According to mBEEF, W_Si in Co3Si (P63/mmc, no. 194) (substitution level 1/6) has a substitution energy of 1.41 eV. At the PBEsol level, N_i[0] in ScHf3Al8 (P3m1, no. 156) (36-atom simulation cell) shows a N(E) within ~0.4 eV of E_F of 0.386 states/eV per atom. According to r2SCAN, V_S[0] in ordered Mg0.5Zn0.5S (I-42d, no. 122) (32-atom supercell, elemental reference states) has an E_f of 4.39 eV. According to HSE06, a (110)-oriented Ca5Mg4Al surface (P4/mmm, no. 123) (thickness t = 8.2 Å) (remark: doubtful: it includes the strain energy of another functional's geometry) has an E_surf of 0.64 J m-2. At the HSE06 level, B_i[0] in Sr2NiCu3Si2 (P3m1, no. 156) (32-atom supercell, elemental reference states) (remark: doubtful: it includes the strain energy of another functional's geometry) shows an E_f of 1.46 eV. According to HSE06, Bi_As in zinc blende AlAs (12.5% Bi substitution) has a theoretical widest band gap in the vicinity of the Fermi level of 1.330 eV and a theoretical E_gap (HOMO-LUMO) of 1.330 eV. Experimentally, undoped AlAs (zinc blende, F-43m) has a band gap of 2.2 eV (300 K). According to r2SCAN+D3(BJ)-ATM+SOC, a (110)-oriented Y2ZnAl surface (Fm-3m, no. 225) (thickness t = 10.0 Å) has an E_vac − E_F of 3.61 eV. At the HSE06 level, Cl_N in MnN (Fm-3m, no. 225) (substitution level 1/16) (remark: not the ground state) shows a N(E) within ~0.4 eV of E_F of 0.249 states/eV per atom, a spin polarization P close to the Fermi level of 45.23 %, a total spin magnetic moment of the cell of 60.71 μ_B and a maximum local spin moment of 3.597 μ_B. At the HSE12 level, V_Zr[0] (site 2 of 3) in ordered Hf0.375Zr0.625N (P-1, no. 2) (32-atom simulation cell) shows a N(E) within ~0.4 eV of E_F of 0.217 states/eV per atom. According to vdW-DF-C09, V_Nb[0] in ZnNbF6 (R-3, no. 148) (32-atom simulation cell) has a N(E) within ~0.4 eV of E_F of 0.749 states/eV per atom. At the HSE06 level, Ag_Cu in wurtzite-stannite Cu2ZnGeS4 (substitution level 1/8) shows a substitution energy of 0.55 eV. According to HSE06, Al5InGa2Sb4As4 (P1, no. 1) has a heat of formation of -0.20 eV/atom.